First-principles data

U3RaCs4O12 (#42) was studied in r2SCAN+rVV10, where its K_0 equals 54 GPa.

Within DFT (PBE), HfMgAg2O4 (#15) is found to have a ΔE_f of -2.01 eV atom⁻¹.

yttrium disilicate (#62) was studied in HSE06 hybrid DFT, where its computed band gap E_g equals 7.02 eV.

Pb2CsBrF4 (#164) was studied in HSE06 hybrid DFT, where its net magnetic moment μ equals 0.00 μB per atom.

Ni4MgPrH4 (#31) was studied in r2SCAN meta-GGA, where its volume per atom equals 10.2 A^3/atom.

Within r2SCAN meta-GGA, V4TiO5 (#2) is found to have a computed lowest direct bandgap of 0.70 eV.

MnF4 (P-1) was studied in r2SCAN+U, where its crystallographic density D_x equals 3.75 g/cc and its decomposition energy (negative if stable) equals 47 meV/atom.

CoFeMnP (#216) was studied in r2SCAN meta-GGA, where its computed band gap E_g equals 0.00 eV.

sodium hydrosulfide (#151) was studied in r2SCAN meta-GGA, where its volume per atom equals 19.2 A^3/atom.

In experiments on MgO (Fm-3m), the bulk modulus is 167 GPa (rock-salt, extrapolated to the athermal limit). Within r2SCAN+rVV10, MgO (Fm-3m) is found to have a K_0 of 170 GPa.

Fe4Sr3O7 (#65) was studied in r2SCAN+U, where its ΔE_f equals -2.17 eV atom⁻¹.

FeVB2 (#74) was studied in r2SCAN meta-GGA, where its ΔE_f equals -0.56 eV atom⁻¹.

Hg6Cs2S7 (#102) was studied in r2SCAN+rVV10, where its net magnetic moment μ equals 0.00 μB per atom.

Within r2SCAN+rVV10, AuRbBr3 (#139) is found to have a crystallographic density D_x of 5.37 g/cc, a decomposition energy (negative if stable) of -4 meV/atom and a cohesive energy of 2.78 eV atom⁻¹.

Within r2SCAN meta-GGA, Ir6OsMn6 (#139) is found to have a crystallographic density D_x of 15.50 g/cc, a decomposition energy (negative if stable) of 66 meV/atom, a cohesive energy of 5.77 eV atom⁻¹ and an electronic DOS g(E_F) of 0.57 per eV per atom.

Within r2SCAN+U, CrFeCs2Cl6 (#12) is found to have a computed lowest direct bandgap of 1.65 eV.